BaTb2NiO5 (#71); HSE (remark: 4f levels left out); calculated band gap E_g 3.52 eV
Cs3Pb3Bi (#2); HSE; calculated band gap E_g 1.05 eV